Simulation summary

compound  space group  theory  result
SnNb(PO4)2  C2/m  r²SCAN  distance between the nearest phosphorus and oxygen atoms 1.50 Å; distance between the nearest niobium and oxygen atoms 1.96 Å; distance between the nearest tin and oxygen atoms 2.49 Å
TaOSe  P2_1/c  r²SCAN+rVV10  distance between the nearest tantalum and oxygen atoms 1.97 Å; distance between the nearest tantalum and selenium atoms 2.53 Å
K2TlGaI4  P2/m  r²SCAN+rVV10  distance between the nearest gallium and iodine atoms 3.36 Å; distance between the nearest potassium and iodine atoms 3.44 Å; distance between the nearest thallium and iodine atoms 3.46 Å
C4H6Cl2CuN2O2  Pc  r²SCAN+rVV10  distance between the nearest copper and chlorine atoms 2.24 Å
La2ScSn  P4/mmm  r²SCAN  distance between nearest lanthanum atoms 3.41 Å; distance between the nearest scandium and tin atoms 3.41 Å
Sc3Pd12Al  P4/mmm  r²SCAN  distance between the nearest palladium and aluminum atoms 2.72 Å; distance between nearest palladium atoms 2.72 Å; distance between the nearest scandium and palladium atoms 2.80 Å
Nb5Cr4Ru  P4/mmm  r²SCAN  distance between the nearest niobium and chromium atoms 2.66 Å; distance between the nearest niobium and ruthenium atoms 2.74 Å
PtAg3Au4  I4/mmm  r²SCAN  distance between the nearest silver and gold atoms 2.86 Å; distance between the nearest platinum and gold atoms 2.86 Å
Na8HfP4  Fd-3m  r²SCAN  distance between the nearest hafnium and phosphorus atoms 2.50 Å; distance between the nearest sodium and hafnium atoms 2.94 Å; distance between the nearest sodium and phosphorus atoms 2.94 Å
HgAs2Cl6  C2/c  r²SCAN+rVV10  distance between the nearest arsenic and chlorine atoms 2.18 Å; distance between nearest mercury atoms 2.78 Å
VNiRuPt  Pmmm  r²SCAN  distance between the nearest nickel and platinum atoms 2.58 Å; distance between the nearest vanadium and ruthenium atoms 2.58 Å
TaZn16  Cmcm  r²SCAN  distance between nearest zinc atoms 2.47 Å; distance between the nearest tantalum and zinc atoms 2.74 Å
Pd5Pt6Zn  Immm  r²SCAN  distance between the nearest palladium and zinc atoms 2.71 Å; distance between the nearest palladium and platinum atoms 2.72 Å; distance between nearest platinum atoms 2.74 Å; distance between nearest palladium atoms 2.75 Å
VP2O6  C2/c  r²SCAN+U  distance between the nearest phosphorus and oxygen atoms 1.48 Å; distance between the nearest vanadium and oxygen atoms 2.10 Å
C4H9N  P2_1/c  r²SCAN+rVV10  distance between the nearest hydrogen and nitrogen atoms 1.03 Å; distance between the nearest carbon and hydrogen atoms 1.09 Å
PuRhIrGe2  I-4m2  r²SCAN  distance between the nearest iridium and germanium atoms 2.45 Å; distance between the nearest rhodium and germanium atoms 2.45 Å; distance between the nearest plutonium and germanium atoms 3.20 Å
Nb6NiAs2  P-62m  r²SCAN  distance between the nearest niobium and nickel atoms 2.47 Å; distance between the nearest niobium and arsenic atoms 2.68 Å
Y2Ni3RuGa4  P-4m2  r²SCAN  distance between the nearest nickel and gallium atoms 2.33 Å; distance between the nearest ruthenium and gallium atoms 2.43 Å; distance between the nearest yttrium and gallium atoms 3.12 Å
Li11TiP5  Cm  r²SCAN  distance between the nearest titanium and phosphorus atoms 2.33 Å; distance between the nearest lithium and phosphorus atoms 2.43 Å; distance between nearest lithium atoms 2.49 Å
ZrTi2NiPd3As4  Pm  r²SCAN  distance between the nearest nickel and arsenic atoms 2.42 Å; distance between the nearest palladium and arsenic atoms 2.43 Å; distance between the nearest titanium and arsenic atoms 2.49 Å; distance between the nearest zirconium and arsenic atoms 2.70 Å
La3ZrPd12  P4/mmm  r²SCAN  distance between nearest palladium atoms 2.80 Å; distance between the nearest zirconium and palladium atoms 2.80 Å; distance between the nearest lanthanum and palladium atoms 2.93 Å
Hg7SnP4Br6  P2_13  r²SCAN+rVV10  distance between nearest phosphorus atoms 2.18 Å; distance between the nearest mercury and phosphorus atoms 2.38 Å; distance between the nearest tin and bromine atoms 2.73 Å; distance between the nearest mercury and bromine atoms 3.00 Å
HfMnCo2Ir2Al2  P-4m2  r²SCAN  distance between the nearest cobalt and aluminum atoms 2.57 Å; distance between the nearest manganese and cobalt atoms 2.57 Å; distance between the nearest iridium and aluminum atoms 2.58 Å; distance between the nearest manganese and iridium atoms 2.58 Å; distance between the nearest hafnium and iridium atoms 2.65 Å
CsBiBeS3  P21/m  r²SCAN+rVV10  distance between the nearest beryllium and sulfur atoms 2.10 Å; distance between the nearest bismuth and sulfur atoms 2.64 Å; distance between the nearest cesium and sulfur atoms 3.47 Å
La7Pt2Te2  Imm2  r²SCAN  distance between the nearest lanthanum and platinum atoms 2.99 Å; distance between the nearest lanthanum and tellurium atoms 3.34 Å
CaFeTaO5  C2/c  r²SCAN+U  distance between the nearest iron and oxygen atoms 1.85 Å; distance between the nearest tantalum and oxygen atoms 1.97 Å; distance between the nearest calcium and oxygen atoms 2.36 Å
K2Ag2Te3  Cmcm  r²SCAN+rVV10  distance between the nearest silver and tellurium atoms 2.80 Å; distance between the nearest potassium and silver atoms 3.37 Å; distance between the nearest potassium and tellurium atoms 3.50 Å
HfNbSe4  P2/m  r²SCAN+rVV10  distance between the nearest niobium and selenium atoms 2.61 Å; distance between the nearest hafnium and selenium atoms 2.65 Å
CaPaO2N  I4/mcm  r²SCAN  distance between the nearest protactinium and nitrogen atoms 2.15 Å; distance between the nearest protactinium and oxygen atoms 2.24 Å; distance between the nearest calcium and oxygen atoms 2.53 Å
ZrMoB3  Cmcm  r²SCAN  distance between nearest boron atoms 1.81 Å; distance between the nearest molybdenum and boron atoms 2.35 Å; distance between the nearest zirconium and boron atoms 2.49 Å
Y3Pt3Si2  Pnma  r²SCAN  distance between the nearest platinum and silicon atoms 2.38 Å; distance between the nearest yttrium and platinum atoms 2.90 Å
Ca3Ga9Al2  Immm  r²SCAN  distance between nearest gallium atoms 2.54 Å; distance between the nearest gallium and aluminum atoms 2.64 Å; distance between the nearest calcium and gallium atoms 3.13 Å